[DFT-r2SCAN] In5Ga5Bi (P-6m2, No. 187): interband contribution to ε_2 at 3 eV = 10, interband contribution to ε_2 at 5 eV = 1.9
[DFT-r2SCAN] Zr4Ni7Ge6 (Im-3m): interband contribution to ε_2 at 0.5 eV = 31, interband contribution to ε_2 at 0.75 eV = 21, interband contribution to ε_2 at 1 eV = 22, interband contribution to ε_2 at 1.25 eV = 29, interband contribution to ε_2 at 1.5 eV = 30, interband contribution to ε_2 at 2 eV = 21
[r2SCAN+rVV10] Hf2TaTe6 (C2/m, No. 12): interband contribution to ε_2 at 0.5 eV = 11, interband contribution to ε_2 at 0.75 eV = 9.2, interband contribution to ε_2 at 1 eV = 16, interband contribution to ε_2 at 1.25 eV = 17, interband contribution to ε_2 at 1.5 eV = 12, interband contribution to ε_2 at 2 eV = 4.4
[DFT-r2SCAN] SrMg8Ga4 (I4/mmm): interband contribution to ε_2 at 0.5 eV = 97, interband contribution to ε_2 at 0.75 eV = 57, interband contribution to ε_2 at 1 eV = 49, interband contribution to ε_2 at 1.25 eV = 42, interband contribution to ε_2 at 1.5 eV = 37, interband contribution to ε_2 at 2 eV = 21